Within ωB97X-D3(BJ), gaseous AsH2(NiPr2) (name: (diisopropylamino)arsine) is found to have a q_Hirshfeld(As) of 0.16 e, a lowest Hirshfeld charge q(H) of any H atom bonded only to the central As of -0.04 e, a highest Hirshfeld charge on a terminal H atom bonded to the central As of -0.03 e and a Hirshfeld charge on the diisopropylamido ligand of -0.09 e.